Computed values

| crystal | case | theory | remark | ΔH$_{rxn}$(298 K) [eV] |
|---|---|---|---|---|
| the reaction Rh(EtCp)(cod)(g) + 67/2 N2O(g) → Rh(s) + 15 CO2(g) + 7 H2(g) + 67/2 N2(g) + 7/2 H2O(g) | cod: 1,5-cyclooctadiene | ωB97M(2) with measured sublimation enthalpies | the same calculation in ωB97M-V missed its lab check | -99.51 |
| reaction Ru(acac)3(g) + 9 HCOOH(g) → Ru(s) + 24 CO(g) + 39/2 H2(g) | acac: acetylacetonate | ωB97M-V with measured sublimation enthalpies | this method missed its lab check | 19.95 |
| reaction 2/3 Al(CH3)3(g) + MoO2Br2(g) → Mo(s) + 2/3 AlBr3(g) + 2 CO(g) + 3 H2(g) | - | ωB97M(2) with measured sublimation enthalpies | the same calculation in ωB97M-V missed its lab check | 1.10 |